Calculated properties

Formula & Space group & Case & Functional & Remark & Result \\
\hline
FeSiV$_{2}$ & Ama2 & - & DFT (r2SCAN) & - & net moment 0.0 μB/atom \\
MgS$_{3}$Zn$_{2}$ & Cc & - & r2SCAN+rVV10 & - & density 3.41 g/cm³; energy above competing phases 31 meV/atom; cohesive energy 3.59 eV/atom \\
MgZnSeS & Pna21 & - & r2SCAN+rVV10 & - & volume 23 Å³/atom \\
HfNW$_{2}$ & P4/nmm & - & DFT (r2SCAN) & - & energy of formation -0.9 eV/atom \\
InGa3Se4 & Pm & - & DFT (r2SCAN) & - & energy of formation -0.7 eV/atom \\
Ca$_{7}$GeO$_{48}$Ru$_{16}$ & Cm & - & DFT (PBEsol) & - & energy of formation -1.4 eV/atom \\
HfZn & Pm-3m & (100) surface, sites: 1 & RPA, on RPBE's structures & - & adsorption energy of H in the RPA -0.97 eV \\
Heusler AlHfPd$_{2}$ & - & (110) surface plane & DFT (r2SCAN) & on (110), C next to Hf, H to Hf and Pd & barrier to splitting adsorbed CH4 in r2SCAN 0.70 eV; barrier to splitting gaseous CH4 in r2SCAN 0.356 eV; energy of CH4's fragments side by side in r2SCAN -0.45 eV; transition-state energy for splitting CH4 in r2SCAN 0.36 eV \\
AgCd2AlSe4 & I-42m & - & DFT (r2SCAN) & - & volume 27 Å³/atom \\
GeIn$_{2}$S & I$\bar{4}$2d & (110) surface plane & the study of adsorption in HSE06 (starting from r2SCAN's structures) & - & adsorption energy of C by HSE06 4.22 eV \\
LaLiSb & P6$_{3}$/mmc & - & r2SCAN+rVV10 & - & energy of formation -1.1 eV/atom \\
beta-PbO & Pbcm & Rb on Pb's site & the study of a defect (r2SCAN+rVV10, against HSE06's band edges, with one trapped carrier's self-interaction removed) & - & defect's formation energy in mid-gap, under the growth that favours it 0.41 eV \\
gamma-YPS & - & cobalt at an interstitial site & the study of a defect (r2SCAN, against HSE06's band edges) & - & defect's formation energy in mid-gap, under the growth that favours it 2.70 eV; interstitial's formation energy in mid-gap, from its element 2.70 eV \\
BaTe$_{2}$ (barium ditelluride) & I4/mcm & - & optB88-vdW & - & net moment 0.0 μB/atom \\
AlIn$_{2}$N$_{3}$ & Cmc2$_{1}$ & carbon at an interstitial site & DFT (r2SCAN) & may include the filling of a band & binding energy of one added C atom -4.70 eV \\
CaSc2O & R-3m & - & hybrid DFT (HSE06) & - & calculated band gap 0.0 eV \\
Au$_{3}$Te$_{4}$Ti & P$\bar{4}$3m & - & r2SCAN+rVV10 & - & net moment 0.0 μB/atom \\
C$_{4}$F$_{12}$P$_{2}$ & P2$_{1}$/c & (11$\bar{1}$) surface plane & r2SCAN+rVV10 & - & surface energy 0.1 J/m2 \\
BaS$_{2}$Zn & Pnma & - & DD-r2SCANH with spin-orbit coupling & - & calculated band gap 3.3 eV \\
KLiTe & P4/nmm & - & HSE06+D3 & - & calculated band gap 3.7 eV \\
HfSe$_{4}$Ta & C2/m & (100) surface plane & r2SCAN+D4 & - & work function 5.0 eV \\
In$_{2}$STe$_{2}$ & Imm2 & - & hybrid DFT (HSE06) & - & calculated band gap 1.8 eV \\
CsLaTe$_{3}$Zn & Cmcm & neutral zinc vacancy, in the zinc-rich limit & r2SCAN+rVV10 & - & defect formation energy 2.3 eV \\
Pd$_{5}$Te$_{6}$ & C2/m & (130) surface plane & DFT (r2SCAN) & perhaps lowered by a distortion & surface energy 0.3 J/m2 \\
C$_{6}$O$_{2}$F$_{4}$ (tetrafluorobenzoquinone) & P2$_{1}$/c & (012) surface plane & r2SCAN+rVV10 & - & surface energy 0.2 J/m2 \\
Be$_{5}$Se$_{2}$Te$_{3}$ & I$\bar{4}$m2 & (100) surface plane & r2SCAN+rVV10 & - & surface energy 0.6 J/m2 \\
Y3BiO6 & R-3 & interstitial Li & the study of a defect (r2SCAN, against HSE06's band edges) & - & defect's formation energy in mid-gap, under the growth that favours it 1.83 eV; interstitial's formation energy in mid-gap, from its element -0.14 eV \\
In$_{2}$Ge$_{2}$O$_{7}$ (indium digermanate) & Fd$\bar{3}$m & gap: HSE06, wavelength: 589, thickness: 500 & r2SCAN with independent particles and HSE06's gap, at long wavelengths & - & long-wave refractive index by independent particles 1.99; long-wave birefringence by independent particles 0.000 \\
RbSbSe$_{2}$ & P$\bar{1}$ & - & DFT (r2SCAN) & - & electronic permittivity by r2SCAN 5.81 \\
Al$_{2}$CuLiTe$_{4}$ & I$\bar{4}$ & - & DFT (r2SCAN) & - & density 4.62 g/cm³; energy above competing phases 10 meV/atom; cohesive energy 3.35 eV/atom \\
Sc$_{5}$SiTe$_{4}$ & I4/m & - & r2SCAN+rVV10 & the magnetic order is undecided & largest atomic moment 0.10 μB; magnetisation 0.03 T; size of the spin polarisation at Fermi level 6 %; lead of parallel spins over the best other order 3 meV per magnetic atom \\
alpha′-europium(II) orthosilicate & - & (101) surface plane & DFT (r2SCAN) & on (101), next to Eu and O & barrier to splitting adsorbed H2 in r2SCAN 0.77 eV; barrier to splitting gaseous H2 in r2SCAN 0.642 eV; energy of H2's fragments side by side in r2SCAN 0.42 eV; transition-state energy for splitting H2 in r2SCAN 0.64 eV \\